First-principles data

When the reaction Ni(iPr-dad)2(g) + 2 H2(g) → Ni(s) + 4 C2H4(g) + 4 HCN(g) + 4 CH4(g) (iPr-dad: 1,4-diisopropyl-1,4-diazabutadiene) is calculated with rev-vdW-DF2 (remark: this method missed its lab check, putting depositions too far uphill), the electronic reaction energy is 6.51 eV, the reaction free energy with each gas at 1 bar (200 °C) is -1.33 eV, the reaction free energy with each gas at 1 bar (300 °C) is -2.84 eV and the reaction free energy with each gas at 1 bar (400 °C) is -4.32 eV.
When the Al–Ge complex (Al_{Y}–Ge_{Y}) in C-type yttria (charge 0, spin 1/2, on the Y site with 6 O at a mean 2.28 Å and the Y site with 6 O at a mean 2.28 Å, about C1 symmetry, nucleus: Ge with 3 O at 1.82 to 1.89 Å, part of the defect and with the most spin) is calculated with HSE06 hybrid DFT (remark: this charge is never the stable one; the isotropic part lacks core polarization), the principal ⁷³Ge hyperfine value (smallest in size) is -791 MHz, the principal ⁷³Ge hyperfine value (middle in size) is -791 MHz and the principal ⁷³Ge hyperfine value (largest in size) is -842 MHz.
When an O atom (bonded to 2 In and 1 Ga; 3.72 Å from the defect) at an O vacancy (charge 0; the missing O was bonded to 1 In and 2 Ga; nearest metals In at 1.7 Å, Ga at 1.8 Å, Ga at 2.8 Å, Ga at 3.1 Å and In at 3.3 Å) in amorphous oxide of In and Ga in the atomic ratio 1:2 is calculated with r2SCAN meta-GGA (remark: such values missed their lab check; a learned potential made the glass; includes a lasting rearrangement of the glass), the quadrupole coupling C_Q of ¹⁷O is 5.86 MHz and the field-gradient asymmetry η is 0.28.
We ran r2SCAN meta-GGA on cubic SiC (3C, F-43m) with 3.12% of the silicon atoms replaced by vanadium (1.5×10²¹ cm⁻³) (ordered neutral dopants, r2SCAN lattice parameters of the pristine host, site symmetry -42m, spin-orbit coupling neglected) (remark: not checked against measurements; another form is close in energy, and other methods may prefer it) and found that its mean energy of the second-lowest majority-spin V d level in the conduction band (above the valence band edge) is 3.08 eV, its bottom of the second-lowest majority-spin V d level in the conduction band (above the valence band edge) is 2.33 eV, its top of the second-lowest majority-spin V d level in the conduction band (above the valence band edge) is 4.05 eV, its filling of the second-lowest majority-spin V d level in the conduction band is 0.0 % and its share on V of the second-lowest majority-spin V d level in the conduction band is 46 %.